Computed values

| Crystal | Symmetry | Method | Result |
|---|---|---|---|
| AlTa | Cmcm, #63 | r2SCAN | quadrupole coupling size (Al) 6.49 MHz; highest NQR line (Al) 1.82 MHz |
| BiKPo2 | R-3m, #166 | r2SCAN+rVV10 | quadrupole coupling size (Bi) 6.80 MHz; highest NQR line (Bi) 1.13 MHz; field gradient Vzz (Po) -9.37 ×10²¹ V/m²; field gradient's asymmetry (Po) 0.00 |
| TiInNiSe3 | P21/m, #11 | r2SCAN | quadrupole coupling size (In) 84.1 MHz; highest NQR line (In) 13.9 MHz; field gradient Vzz (Ti) -2.56 ×10²¹ V/m²; field gradient's asymmetry (Ti) 0.20; quadrupole coupling size (Ti) 15.3 MHz; highest NQR line (Ti) 3.26 MHz |
| BiPbO2Cl | Cmcm, #63 | r2SCAN | quadrupole coupling size (Cl) 0.996 MHz; highest NQR line (Cl) 0.500 MHz |